Calculated properties

Ca4SiN4 (P21/c, No. 14), Ca vacancy defect, reduced coordinates (0.35, 0.65, 0.23), position 4e / r2SCAN with HSE06 band edges / (−/2−) double acceptor level above the valence band 1.19 eV / (−/2−) double acceptor level below the conduction band 1.28 eV
ZnAs2O4 (P21/c, No. 14), O vacancy defect, reduced coordinates (0.5, 0.24, 0.69), position 4e / DD-RSH-CAM / (2+/0) transition level above the valence band 2.92 eV / (2+/0) transition level below the conduction band 3.09 eV / (0/2−) transition level above the valence band 4.72 eV / (0/2−) transition level below the conduction band 1.29 eV
AlSr3As3 (Cmce, No. 64), neutral Al vacancy defect, in the aluminum-rich limit / r2SCAN+rVV10 / E_f (unrelaxed) 4.12 eV
RbGdSe2 (R-3m), (10-14) surface, ending in Se over RbGd / r2SCAN+rVV10 / half the trace of the surface stress tensor (tensile positive) 0.5 N/m
V4Bi6CaO20 (P-1, No. 2), F atom occupying an O lattice site, crystallographic site 2i, (x, y, z) = (0.25, 0.19, 0.76) / HSE / (+/0) donor level above the valence band 2.56 eV / (+/0) donor level below the conduction band 1.42 eV
CaSb2O4(401) (C2/m, No. 12), top layer Sb (out of CaSb), then O (out of SbO2), O, SbO (out of SbO2), Ca (out of CaSb) and O / r2SCAN+rVV10 / E_surf 0.39 J/m^2
ScNi2Ga (Fm-3m), (100) surface, ending in half a plane of Ni over ScGa / r²SCAN / displacement of surface nickel atoms away from the middle of the slab -0.31 Å
ZnGaInO4 (P2/m, No. 10), Si atom occupying a Ga lattice site, ordered arrangement of the alloy atoms / HSE / total spin moment for q = +1 0 μB
Mn4B2S6O25 (P-3), (10-10) surface, ending in O over O, from the bulk band edges / HSE / ionization energy 8.57 eV
TiAlN2 (P4/mmm, No. 123), neutral N vacancy defect, 1b lattice site, (x, y, z) = (0, 0, 0.5), N-rich chemical potential limit / r²SCAN / E_f 3.19 eV
Nd2La2H (P4/mmm, No. 123), neutral Nd vacancy defect, lattice site 1a (0 0 0), μ_Nd at the Nd-rich limit / r2SCAN+rVV10 / E_f 1.53 eV
Sc2CaS4 (Pnma, No. 62), Ca-on-Sc antisite, Wyckoff position 4c at (0.06, 0.25, 0.39), growth conditions giving the defect its lowest formation energy / r2SCAN with HSE06 band edges (remark: further charges may be stable) / formation energy in the +1 charge state with the Fermi level at the valence band maximum 1.87 eV / formation energy in the 0 charge state with the Fermi level at the valence band maximum 1.52 eV / formation energy in the -1 charge state with the Fermi level at the valence band maximum 1.63 eV
V2TiN(001) (P4/nmm, No. 129), top layer TiN, then V / r²SCAN / E_surf 1.89 J/m^2
AlSiCN (P3m1), (11-20) surface, ending in AlSiCN over AlSiCN / r²SCAN / displacement of surface aluminum atoms away from the middle of the slab -0.12 Å / displacement of surface silicon atoms away from the middle of the slab -0.27 Å / displacement of surface carbon atoms away from the middle of the slab 0.02 Å / displacement of surface nitrogen atoms away from the middle of the slab -0.06 Å
La(SO4)Cl (P21/c), (11-2) surface, ending in O over O, from the bulk band edges / r²SCAN / E_vac − E_CBM 3.31 eV
tetrabasic lead sulfate (Pb5O8S), O self-interstitial / HSE / (2+/0) transition level above the valence band 0.71 eV / (2+/0) transition level below the conduction band 2.73 eV / (0/2−) transition level above the valence band 1.57 eV / (0/2−) transition level below the conduction band 1.88 eV
BeCdS2 (I-42d, No. 122), H interstitial / HSE / (+/−) transition level above the valence band 2.28 eV / (+/−) transition level below the conduction band 1.24 eV
Mn5Co (Cmmm), (010) surface, ending in 2 Mn over MnCo / r²SCAN / work function Φ 3.79 eV
La3CuGeS7 (P63), F on S's site, site 6c at 0.11 0.59 0.73 / HSE / (+/−) transition level above the valence band 1.67 eV / (+/−) transition level below the conduction band 1.03 eV
Al4SiO8 (C2/m, No. 12), O self-interstitial / r2SCAN with HSE06 band edges / (+/0) donor level above the valence band 1.14 eV / (+/0) donor level below the conduction band 5.50 eV / (0/2−) transition level above the valence band 2.45 eV / (0/2−) transition level below the conduction band 4.18 eV
rhombohedral WS2, small electron polaron / r2SCAN+rVV10 (remark: no self-trapped carrier was found) / polaron stabilization energy 0.00 eV
alpha-Al2O3, Re atom occupying an Al lattice site / r2SCAN with HSE06 band edges / number of unpaired spins in charge state +4 0.00 / number of unpaired spins in charge state +3 1 / number of unpaired spins in charge state +2 2 / number of unpaired spins in charge state +1 3 / number of unpaired spins in charge state 0 2 / number of unpaired spins in charge state -1 1
baddeleyite-type HfO2, complex of the Li interstitial and a Mg atom occupying a Hf lattice site / HSE / metastable (0/−) acceptor level above the valence band 0.67 eV / metastable (0/−) acceptor level below the conduction band 5.02 eV
MgSiO3 (Pbca), Al on Si's site, site 8c at 0.2 0.03 0.84 / r2SCAN with HSE06 band edges / (0/−) acceptor level above the valence band 1.57 eV / (0/−) acceptor level below the conduction band 5.20 eV